Computed values

Calculations on calcium lanthanum palladium silicide (CaLaPdSi2) [C2/m] with DFT-r2SCAN yield an atomic volume of 23.0 Å^3/atom.
Calculations on cesium zinc vanadium fluoride (Cs2ZnV3F12) [R-3m] with r²SCAN+U yield a plasma energy of 0.35 eV, a r.m.s. Fermi speed of 0.60 ×10⁵ m/s, a resistivity–mean free path product (ρλ) of 259 ×10⁻¹⁶ Ω m², an ωp,min of 0.09 eV, a maximum plasma energy ħω_p of 0.42 eV and a ρλ along the most favorable axis of 177 ×10⁻¹⁶ Ω m².
With DFT-r2SCAN, we obtain for Li3Sr3Ni4N4 [Immm] an avg. Bader vol. (Li) of 3.8 Å³, an avg. Bader vol. (Sr) of 20.0 Å³, an avg. Bader vol. (Ni) of 23.7 Å³ and an avg. Bader vol. (N) of 16.9 Å³.
Calculations on thallium cerium actinium selenide (Tl2CeAcSe4) [P2/m] with r²SCAN+rVV10 yield a Ce atomic magnetic moment μ(Ce) of 1.02 μB.
Calculations on Ra2NpO2(PO4)2 [C2/m] with r²SCAN+U yield a spontaneous magnetization of 0.047 T.
With r²SCAN+rVV10, we obtain for rubidium silver chloride (RbAgCl2) [Cmcm] an E above hull of 22 meV per atom, an E_coh of 3.12 eV atom⁻¹ and a density ρ of 3.84 g cm⁻³.
Calculations on Ra4Mn3CmO12 [R-3m] with r²SCAN+U yield a shortest Mn–O bond length of 1.88 Å, a closest curium–oxygen separation of 2.22 Å and a shortest Ra–O bond length of 2.90 Å.
Calculations on NaCa3RhO6 [R-3c] with DFT-r2SCAN yield a calculated energy band gap of 0.21 eV.
With DFT-r2SCAN, we obtain for intermetallic La2RhAgGa [P21/m] a calculated energy band gap of 0.00 eV.
With r²SCAN+rVV10, we obtain for Cs3TmBi2S6 [C2/m] an atomic volume of 29.3 Å^3/atom.
Calculations on tantalum platinum selenide (Ta2Pt3Se8) [Pbam] with DFT-r2SCAN yield an average partial charge on platinum by Bader partitioning of -0.08 e, an average partial charge on tantalum by Bader partitioning of 1.86 e and an average partial charge on selenium by Bader partitioning of -0.43 e.
With r²SCAN shifted to the HSE06 gap, we obtain for barium praseodymium manganese sulfide (BaPr2MnS5) [I4/mcm] a refractive index perpendicular to the c axis at 589 nm of 2.76 and a refractive index along the c axis at 589 nm of 2.80.